{"formula": "PtSSe/PtSe2 vdW heterojunction", "xc": "HSE06 with r²SCAN's spin-orbit shift", "calculated lower sheet's gap [eV]": 1.74, "calculated upper sheet's gap [eV]": 2.11}
{"formula": "Nb2B3(010) on hexagonal CdS(10-10)", "xc": "r²SCAN+rVV10", "shortest distance across [Å]": 2.57, "interface dipole [eV]": -0.508}
{"formula": "Fm-3m K2O(111) on Fd-3m Si(111)", "xc": "r²SCAN+rVV10 with HSE06 band edges", "valence offset (film less substrate) [eV]": -0.165, "conduction offset (film less substrate) [eV]": 1.93}
{"formula": "c-BN(110) on tetragonal HfO2(100), lattice match 4", "xc": "r²SCAN+rVV10", "work of separation [J/m²]": 1.16, "shortest distance across [Å]": 1.46, "interface dipole [eV]": 1.95}
{"formula": "P4/mmm FePt(101) on R-3c GaF3(01-12)", "xc": "r²SCAN+rVV10 with HSE06 band edges", "remark": "this method failed a lab check: a barrier's change between two metals on one substrate", "electron barrier [eV]": 2.34, "hole barrier [eV]": 5.42}
{"formula": "Si1−xGex (x = 0.15625)/Si1−xGex (x = 0.09375) heterojunction, strained to Si (001)", "xc": "HSE06+SOC", "electron barrier from the first layer into the second [eV]": -0.0175, "hole barrier from the first layer into the second [eV]": 0.0625, "calculated first layer's gap [eV]": 1.00, "calculated second layer's gap [eV]": 1.05}
{"formula": "F-43m ZnS(110) on F-43m GaSb(110)", "xc": "r²SCAN+rVV10 with HSE06 band edges", "valence offset (film less substrate) [eV]": -1.84, "conduction offset (film less substrate) [eV]": 0.948}
{"formula": "LaTe(100) on TiAl3(101)", "xc": "r²SCAN+rVV10", "work of separation [J/m²]": 1.42, "shortest distance across [Å]": 2.92, "contact potential [eV]": -1.66}
{"formula": "BaMg2Bi2(0001) on CaBr2(110)", "xc": "r²SCAN+rVV10", "work of separation [J/m²]": 0.266, "shortest distance across [Å]": 2.71, "interface dipole [eV]": 0.0887}
{"formula": "Nb(110) on CaAgAs(10-10), lattice match 2", "xc": "r²SCAN+rVV10", "shortest distance across [Å]": 2.58, "interface dipole [eV]": 1.12}
{"formula": "KHgF3(110) on CuInS2(110)", "xc": "r²SCAN+rVV10", "work of separation [J/m²]": 1.02, "shortest distance across [Å]": 2.06, "interface dipole [eV]": -0.0872}
{"formula": "SrSe(100) on Sr2TiO4(001)", "xc": "r²SCAN+rVV10", "work of separation [J/m²]": 0.457, "shortest distance across [Å]": 2.45, "interface dipole [eV]": 0.843}
{"formula": "cubic Zn3BeSe4", "sg": "P-43m", "xc": "HSE06", "calculated least direct gap [eV]": 2.99, "calculated band gap with spin-orbit coupling [eV]": 2.85}
{"formula": "trigonal La2O3(0001) on Ba3V2O8(0001)", "xc": "r²SCAN+rVV10", "work of separation [J/m²]": 0.783, "shortest distance across [Å]": 2.45, "interface dipole [eV]": 1.94}
{"formula": "BeTe(110) on top of GaAs(110)", "xc": "r²SCAN+rVV10 with HSE06 band edges", "valence offset (film less substrate) [eV]": -0.354, "conduction offset (film less substrate) [eV]": 0.723}
{"formula": "In4Sn3O12(01-1) on top of Hf2N2S(0001)", "xc": "r²SCAN+rVV10 with HSE06 band edges", "valence offset (film less substrate) [eV]": -2.11, "conduction offset (film less substrate) [eV]": -1.08}
{"formula": "P63mc ZnO(11-20) on R-3 MgTiO3(01-12)", "xc": "r²SCAN+rVV10 with HSE06 band edges", "valence offset (film less substrate) [eV]": 0.666, "conduction offset (film less substrate) [eV]": -2.08}
{"formula": "HgCdTe2(100) [zincblende (110)] on CdTe(110), lattice match 2", "xc": "r²SCAN+rVV10", "work of separation [J/m²]": 0.746, "shortest distance across [Å]": 2.82, "interface dipole [eV]": -0.125}
{"formula": "FeSi-type RuSi", "sg": "P213", "case": "(110) surface", "xc": "r2SCAN", "surface energy [J/m2]": 2.4}
{"formula": "AgAlO2(11-20) on top of BiNbO4(100)", "xc": "r²SCAN+rVV10 with HSE06 band edges", "valence offset (film less substrate) [eV]": 1.11, "conduction offset (film less substrate) [eV]": -0.155}
{"formula": "InSb(110) on top of Ca3SnO(110)", "xc": "r²SCAN+rVV10 with HSE06 band edges", "valence offset (film less substrate) [eV]": -0.584, "conduction offset (film less substrate) [eV]": -0.736}
{"formula": "Nb(110) on HfO2(−111) (baddeleyite structure)", "xc": "r²SCAN+rVV10 with HSE06 band edges", "electron barrier [eV]": 1.66}
{"formula": "a-Al0.6Ge0.4O1.7/GaN interface", "xc": "r2SCAN", "remark": "a learned potential made the glass", "insulator density [g/cm³]": 3.27, "insulator's optical permittivity": 2.61}
{"formula": "Zr3AlN(010) on Mg(0001)", "xc": "r²SCAN+rVV10", "work of separation [J/m²]": 2.24, "shortest distance across [Å]": 2.94, "contact potential [eV]": 0.160}
{"formula": "CdSe/Zn0.5625Mg0.4375Se0.8125Te0.1875 heterojunction, strained to ZnTe (110)", "xc": "HSE06+SOC", "electron barrier from the first layer into the second [eV]": 0.671, "hole barrier from the first layer into the second [eV]": -0.0846, "calculated first layer's gap [eV]": 1.38, "calculated second layer's gap [eV]": 1.97}
{"formula": "Na(100) on Pt2Si(112), lattice match 4", "xc": "r²SCAN+rVV10", "work of separation [J/m²]": 1.98, "shortest distance across [Å]": 2.93, "contact potential [eV]": -2.65}
{"formula": "monolayer MoSi2N4 on VTe2", "xc": "r²SCAN+rVV10 with HSE06 band edges", "remark": "this method failed a lab check: a barrier's change between two contacts, against spectra", "electron barrier [eV]": 1.06, "hole barrier [eV]": 1.31}
{"formula": "InTaO4(010) on HfO2(010) (Pbca)", "xc": "r²SCAN+rVV10", "work of separation [J/m²]": 2.86, "shortest distance across [Å]": 2.15, "interface dipole [eV]": -0.795}
{"formula": "C2/m Al2O3(100) on Pca21 CoAsS(010)", "xc": "r²SCAN+rVV10", "work of separation [J/m²]": 0.405, "shortest distance across [Å]": 2.84, "interface dipole [eV]": 0.254}
{"formula": "InAs(110) on hexagonal MoTe2(0001)", "xc": "r²SCAN+rVV10", "work of separation [J/m²]": 0.269, "shortest distance across [Å]": 3.51, "interface dipole [eV]": 0.134}
{"formula": "orthorhombic ThTaN3", "sg": "Pnma", "xc": "r²SCAN+rVV10", "work of adhesion to Cu(001) by r2SCAN+rVV10 [J/m²]": 1.29, "energy of the interface with Cu(001) by r2SCAN+rVV10 [J/m²]": 2.82, "wetting ratio with Cu(001) by r2SCAN+rVV10": 0.32}
{"formula": "In2AsP(001) contacted by Ni2Ge", "xc": "r2SCAN", "interface energy [J/m²]": 0.892}